a mean-field microkinetic model on r²SCAN+rVV10//rev-vdW-DF2 (worse than guessing on published processes) predicts that thermal ALD of Rh on Rh(111) from [RhCl(PF3)2]2, then AlH3(N(CH3)3) (doses: 10 Pa for 2 s then 100 Pa for 10 s, with 5 s purges) (remark: this model missed its lab check; saturation is unsure, as dense layers rebuild the surface; the slab's lower magnetic state isn't used; no growth of Rh, with solid C favoured; that may be false, as this functional puts deposition too far uphill; the co-reactant alone keeps depositing its own metal; a gap in growth may be false, as a full layer can jam in the model) has a net Rh loading per cycle at T = 200 °C of 0.00 atoms/nm². a mean-field microkinetic model on rev-vdW-DF2 (worse than guessing on published processes) predicts that the CpRh(CO)2/purge/SiH3Cl/purge sequence for thermal RhSi ALD on MnP-structured RhSi(011) with Si termination (cell axes b < a < c) (doses: 10 Pa for 2 s then 100 Pa for 10 s, with 5 s purges) (remark: this model missed its lab check; the model has no sink for the precursor's carbon, so any that stays limits growth; some by-products' volatility is assumed; no growth of RhSi, with solid SiC favoured; that may be false, as this functional puts deposition too far uphill) has a net Rh loading per cycle at T = 100 °C of 0.00 atoms/nm², a net Si loading per cycle at T = 100 °C of 0.00 atoms/nm², a net Rh loading per cycle at T = 200 °C of 0.00 atoms/nm² and a net Si loading per cycle at T = 200 °C of 0.00 atoms/nm².